Computed values

Task: estimate the SevenNet-l3i5 (machine-learned potential) result for half-Heusler MgPtSb.
Answer: bulk modulus K 88 GPa

Q: What does r2SCAN give for CaCdFe5Zn5 (space group P3m1)?
A: The D(E) averaged from about 0.4 eV below to about 0.4 eV above E_F is 0.563 states/eV per atom, the spin polarization near E_F is -43.81 % and the highest spin moment of any atom is 2.732 μB.

Q: What does SCAN give for a 2D form of Hf3 S6 Se2 Ta1 (biaxial strain ε_∥ = +6%)?
A: The work function is 5.18 eV.

Task: estimate the vdW-DF-C09 result for La1 O2 S1 Ti1 (space group P4/mmm, No. 123).
Answer: D(E) averaged from about 0.2 eV below to about 0.2 eV above E_F 0.381 states/eV per atom

Task: estimate the r2SCAN result for Mo1 N4 Ta1 W2 (space group P3m1, No. 156) ((0001)-plane biaxial strain: +2.4%, cell clamped out of plane).
Answer: D(E) averaged from about 0.2 eV below to about 0.2 eV above E_F 0.708 states/eV per atom

Task: estimate the LAK result for Al2 B1 N6 Y3 (space group P3m1, No. 156).
Answer: electron effective mass m* 0.28 m₀

Task: estimate the LDA result for Hf3 O8 Sn1 (space group P-43m, No. 215) (5 GPa).
Answer: lattice parameter along the a axis 5.002 Å, crystallographic density D_x 10.38 g/cm^3, average nearest-neighbor distance 2.032 Å, distance from oxygen to the closest atom in its first coordination shell 1.961 Å, d_max from O to its first coordination shell 2.083 Å and volumetric strain -1.856 %

Q: What does WC give for MoSi2-type Au2Al (space group I4/mmm, No. 139) (12 GPa)?
A: The D(E) averaged from about 0.2 eV below to about 0.2 eV above E_F is 0.227 states/eV per atom and the average electron speed at the Fermi level is 11.65 10⁵ m/s.

Q: What does LDA give for Ag1 I4 La1 (space group Pmc2_1, No. 26)?
A: The volume is 37.0 Å³/atom.

Task: estimate the PBE+D3(BJ) result for AlAsS2Se2 (space group P-4) (+2% uniaxial strain along [110], other dimensions held) (remark: doubtful: the differences between the cells may be largely numerical noise or rounding).
Answer: electron effective mass m* 0.79 m₀

Task: estimate the PBEsol result for Al3 La3 N2 O6 (space group Cm, No. 8) (under uniaxial strain of +1.2% in the [001] direction).
Answer: d_max from Al to its first coordination shell 1.923 Å and strain averaged over the two transverse directions -0.348 %

Q: What does PBEsol give for Pt1 Te2 (space group Pa-3, No. 205) (remark: doubtful)?
A: The v_L (polycrystal) is 3.962 km/s, the S-wave velocity of the polycrystalline material is 1.941 km/s and the θ_D^el is 223.8 K.